{"compound": "AlTi2C MAX phase", "space_group": "P63/mmc", "method": "PET-OMat-S (machine-learned potential)", "ΔHf [eV per atom]": -0.7}
{"compound": "InCuNi", "space_group": "P3m1", "method": "SevenNet-0 (machine-learned potential)", "ΔHf [eV per atom]": 0.0}
{"compound": "PbCo2Dy2", "space_group": "P4/mbm", "method": "DFT (PBE)", "ΔHf [eV per atom]": -0.2}
{"compound": "NaLiNbO2", "space_group": "P3m1", "method": "revTPSS", "remark": "doubtful: it includes the strain energy of another functional's geometry", "ΔHf [eV per atom]": -1.7}
{"compound": "TaNbAsN", "space_group": "Pc", "method": "PET-OMat-S (machine-learned potential)", "ΔHf [eV per atom]": -0.5}
{"compound": "GePbCSn", "space_group": "Pmm2", "method": "DFT (PBE)", "ΔHf [eV per atom]": 0.8}
{"compound": "fluorite-type Al2Cu", "space_group": "Fm-3m", "system": "started as I4/mmm", "method": "SCAN", "remark": "doubtful: it includes the strain energy of another functional's geometry", "ΔHf [eV per atom]": -0.3, "expt.": "Al2Cu (θ, I4/mcm): formation enthalpy = -40.2 kJ/mol"}
{"compound": "GaAlSb2", "space_group": "R3m", "method": "MACE-MPA-0 (machine-learned potential)", "ΔHf [eV per atom]": -0.2}
{"compound": "TiZr3O6Te2", "space_group": "Pm", "method": "rSCAN", "remark": "doubtful: it includes the strain energy of another functional's geometry", "ΔHf [eV per atom]": -2.8}
{"compound": "Al2B4N3P3", "space_group": "P3m1", "method": "rev-vdW-DF2", "ΔHf [eV per atom]": 0.0}
{"compound": "Ga2In2N3As", "space_group": "R3m", "method": "PET-OMat-S (machine-learned potential)", "ΔHf [eV per atom]": 0.0}
{"compound": "CoVSi", "space_group": "F-43m", "method": "r2SCAN meta-GGA", "remark": "doubtful: it includes the strain energy of another functional's geometry", "ΔHf [eV per atom]": -0.5}